## SOCl2/Si(100)-(2×1)-H (one H bonded to each dimer atom), molecular adsorbate, areal density 0.85 nm⁻²
r²SCAN+rVV10 results
remark: not checked against measurements; at best metastable, as a reacted form is lower in r2SCAN+rVV10
adsorption energy (negative if bound): -0.34 eV

## Mo(CO)6(ads) on a-SiO2, OH site density 4.1 /nm², molecular adsorbate, areal density 0.69 nm⁻²
r²SCAN+rVV10 results
remark: this method missed its lab check; one small patch, and a learned potential made the glass; the surface is metastable, as it has a lower form
adsorption energy (negative if bound): -0.76 eV

## adsorbed PF3 on Ru(0001) with preadsorbed I at 2.5 atoms/nm², slab cell with a surface area of 1.59 nm²
r²SCAN+rVV10//rev-vdW-DF2 results
remark: the same calculation in rev-vdW-DF2 missed its lab check on clean surfaces; the layer rearranges into a lower form than its reference; the search may have missed a lower arrangement of the layer
adsorption energy (negative if bound): -2.30 eV

## PhSH adsorbed on bare Mo(110), molecular adsorbate, areal density 0.89 nm⁻²
rev-vdW-DF2 results
remark: the same calculation in r2SCAN+rVV10 missed its lab check; at best metastable, as a reacted form is lower in r2SCAN+rVV10
adsorption energy (negative if bound): -3.44 eV

## SiH3(NEt2) adsorbed on fluorinated α-Al2O3(0001), with 15.3 bridging F per nm², coverage 0.73 per nm², intact
r²SCAN+rVV10 results
remark: not checked against measurements
adsorption energy (negative if bound): -0.44 eV